{"compound": "reaction MoCl4(g) + 4 SiH3N(CH3)2(g) → MoSi2(s) + 4 CH3NCH2(g) + 2 SiCl2(g) + 8 H2(g)", "method": "rev-vdW-DF2", "remark": "this method missed its lab check, putting depositions too far uphill", "reaction energy from total electronic energies [eV]": 4.20, "reaction free energy at 200 °C with each gas at 1 bar [eV]": -2.11, "reaction free energy at 300 °C with each gas at 1 bar [eV]": -3.21, "reaction free energy at 400 °C with each gas at 1 bar [eV]": -4.33}
{"compound": "reaction Ru(CH2CHCHCH2)(PhEt)* → Ru(CH2CHCCH2)(PhEt)* + H* on Ru(10-15) precovered with 1.2 PhEt per nm²", "system": "1.69 nm² cell, PhEt: ethylbenzene", "method": "harmonic transition-state theory on rev-vdW-DF2", "remark": "this method missed its lab check on clean surfaces' barriers; may be too fast, as any rise to the separated fragments isn't counted", "base-10 logarithm of the reaction probability per incident gas molecule at 300 °C, if not blocked by the layer": 0.0}
{"compound": "elementary step CHNH2* → CHNH* + H* on D0₂₃-type ZrAl3(110) with Al termination", "method": "harmonic transition-state theory on r²SCAN+rVV10//rev-vdW-DF2", "remark": "the same calculation in rev-vdW-DF2 missed its lab check on barriers", "log10 of the rate constant of the forward reaction in s⁻¹ at 200 °C": 3.3, "log10 of the rate constant of the forward reaction in s⁻¹ at 300 °C": 5.0, "log10 of the rate constant of the forward reaction in s⁻¹ at 400 °C": 6.1, "log10 k_b (s⁻¹ per site, unit coverages) at 300 °C": -0.7}
{"compound": "reaction AlH* → Al* + H* on Al/Cu-terminated θ-CuAl2(101)", "method": "r²SCAN+rVV10//rev-vdW-DF2", "remark": "this method puts whole depositions too far uphill", "ΔE_rxn (species adsorbed separately) [eV]": -0.44}
{"compound": "hexagonal ZnS", "space_group": "P63mc", "system": "wurtzite structure, in tension along [2-1-10], other stresses relaxed", "method": "DFT-r2SCAN", "remark": "this method missed its lab check", "ideal tensile strength σ_ideal at the first Cauchy stress maximum [GPa]": 11.7, "normalised ideal strength σ_id/E": 0.122}
{"compound": "Ni(Me-amd)2 adsorbed on Al-terminated NiAl(100)", "system": "Me-amd: N,N'-dimethylacetamidinate", "method": "rev-vdW-DF2", "remark": "some starts fell apart, so it may be short-lived", "shortest Ni-Al distance (adsorbate Ni, surface Al) [Å]": 2.36, "shortest Ni_ads–Ni_surf distance [Å]": 2.75, "shortest N-Al distance (adsorbate N, surface Al) [Å]": 1.94, "shortest C-Al distance (adsorbate C, surface Al) [Å]": 2.14, "length of the longest Ni-N bond within the adsorbed species [Å]": 2.03, "length of the longest C-N bond within the adsorbed species [Å]": 1.52}
{"compound": "single Ir atom inserted into an amorphous SiCN:H network with 21 at.% H", "system": "Fermi level at mid-gap", "method": "DFT-r2SCAN", "remark": "not checked against measurements; the glass is a bond-switching model; the guest binds to a flaw of the glass in some cells", "thermodynamically stable charge state [e]": 1}
{"compound": "cubic RhAl", "space_group": "Pm-3m", "system": "point defect Ir_{Al}", "method": "RPBE on r²SCAN geometries", "remark": "not checked against measurements", "heat of solution of iridium (references: bulk Ir and bulk Al) [eV]": 3.03}